DFT results

We ran harmonic transition-state theory on optB88-vdW//rev-vdW-DF2 on the elementary step NH3* + Cl* → NH2* + HCl* on Al/Ir-terminated IrAl(110) (remark: the same calculation in rev-vdW-DF2 missed its lab check on barriers) and found that its log10 of the backward rate constant in s⁻¹ (300 °C, per site at unit coverages) is 9.2. When Ga on Si's site at the extrinsic stacking fault on (111) in SiC (F-43m, #216) (charge -1) is calculated with r2SCAN meta-GGA, the Bader charge of Ga (on the site nearest the fault plane) is 1.33 e, the distance from Ga to its nearest atom (on the site nearest the fault plane) is 1.998 Å, the Bader charge of Ga (far from the fault) is 1.31 e and the distance from Ga to its nearest atom (far from the fault) is 1.995 Å. We ran HSE06 hybrid DFT on a N–Al defect pair (N_O–Al_Ti) in anatase (TiO2) (in its lowest form at each charge) (remark: the supercell may bias an open shell's anisotropy; not checked against measurements) and found that its change in formation energy at a hydrostatic volume change of -1.5% (charge +1, Fermi level at the valence band top) is 166 meV, its change in formation energy at -2% biaxial strain in the (001) plane (charge +1, Fermi level at the valence band top) is -72 meV and its change in formation energy at -1% strain under uniaxial stress along [100] in the most favourable orientation (charge +1, Fermi level at the valence band top) is -74 meV. When a short-circuited Pd(111)/wurtzite ZnO(0001)/Pd(111) capacitor (8 cation planes thick, fcc Pd strained to fit the film, abrupt single-domain model) is calculated with PBEsol on r²SCAN+rVV10 geometries (remark: the same calculation in HSE06 missed its lab check; sensitive to spin; a band edge is near the Fermi level in r2SCAN+rVV10, so carriers may spill into the film), the electron barrier (interface that the polarization points away from) is -0.16 eV, the electron barrier (interface that the polarization points toward) is -0.01 eV, the hole barrier (interface that the polarization points away from) is 0.87 eV and the hole barrier (interface that the polarization points toward) is 0.72 eV. We ran rev-vdW-DF2 on Nb_W in free-standing monolayer 2H-WS2 under 4% biaxial tensile strain (remark: such values missed their lab check) and found that its transition level above valence band (0/-1) is 0.46 eV, its transition level below conduction band (0/-1) is 0.54 eV and its transition level relative to the vacuum level (0/-1) is -5.28 eV. We ran HSE06 on r²SCAN geometries on an O atom (bonded to 3 Ga at 1.82 to 2.09 Å) in a-InGaZnO4 model prepared by cooling at 270 K/ps (defect-free, quenched sample 3) (remark: such values missed their lab check; a learned potential made the glass) and found that its quadrupole coupling C_Q of ¹⁷O is 5.23 MHz. We ran ωB97M-V/SMD//B3LYP-D4 on the transition state in the aqueous cleavage of the Si-Si bond of SiH2(OH)-SiH2BH3⁻ (a cluster model of boron-doped silicon) by water (3 further explicit waters, in pure water, direct path with no adduct; at this point: Si-O forms, Si-Si breaks and 4 H transfers) and found that its Si-Si Wiberg bond order (bond to the leaving group) is 0.31, its intrinsic atomic orbital charge on the central Si is 1.22 e, its intrinsic atomic orbital charge on the leaving Si is -0.22 e and its Si-O Wiberg bond order (forming bond) is 0.69. When Rh(CH3NC(CH2)NCH3) adsorbed on Si-terminated MnP-type RhSi(011) (axes b < a < c) is calculated with r²SCAN+rVV10//rev-vdW-DF2 (remark: the same calculation in rev-vdW-DF2 missed its lab check), the formation energy (against Rh(s), CH4(g), NH3(g) and H2(g)) is 3.97 eV. When dissociative ionization of gas-phase SO2 by electron impact to give SO⁺ + O + 2e⁻ is calculated with PBE0-D3(BJ)//ωB97X-D3(BJ) (remark: not checked against measurements), the thermochemical threshold energy at 0 K is 15.84 eV. When H atom elimination from GeH2Br2 upon gas-phase electron capture to leave the GeHBr2⁻ anion is calculated with CCSD(T)//ωB97X-D3(BJ) (remark: not checked against measurements), the thermochemical threshold energy at 0 K is 0.24 eV. We ran HSE06 on r²SCAN+rVV10 geometries on polar orthorhombic HfO2 (space group Pca2_1) with 12.5% of the cations replaced by Sc and 6.25% of the anions replaced by F (stress-free, one quasi-random Hf28Sc4O60F4 cell) (remark: not checked against measurements) and found that its computed band gap (counting any defect levels) is 6.1 eV. We ran PBE0-D3(BJ)//ωB97X-D3(BJ) on the SnCl2(NSi2H6) + Cl⁻ channel of DEA to gaseous SnCl3(NSi2H6) (remark: not checked against measurements) and found that its thermochemical threshold energy at 0 K is 0.05 eV.